Task: estimate the r2SCAN result for CuI (No. 216) (under [100] uniaxial tensile stress).
Answer: Young's modulus E in the linear elastic regime 25.8 GPa

Task: estimate the r2SCAN result for GaSb (No. 216) (under [211] uniaxial tensile stress).
Answer: Young's modulus E in the linear elastic regime 89 GPa

Task: estimate the r2SCAN result for AlTi (No. 123) (L1₀ lattice, pulled along [101], remaining stresses relaxed).
Answer: Young's modulus E in the linear elastic regime 217 GPa

Task: estimate the r2SCAN result for ScAl3 (No. 221) (Cu3Au-type (L1_2), tensile loading in the [211] direction, zero transverse and shear stresses).
Answer: Young's modulus E in the linear elastic regime 198 GPa

Task: estimate the r2SCAN result for AlN (No. 216) (under [100] uniaxial tensile stress).
Answer: Young's modulus E in the linear elastic regime 198 GPa

Q: What does r2SCAN give for Pt (No. 225) (under [100] uniaxial tensile stress) (remark: a lower, probably false magnetic state was set aside)?
A: The Young's modulus E in the linear elastic regime is 122 GPa.

Task: estimate the r2SCAN result for Si (P63/mmc) (hexagonal-diamond structure, in tension along [0001], other stresses relaxed).
Answer: Young's modulus E in the linear elastic regime 218 GPa

Task: estimate the r2SCAN result for AlSb (No. 216) (under [110] uniaxial tensile stress).
Answer: Young's modulus E in the linear elastic regime 86 GPa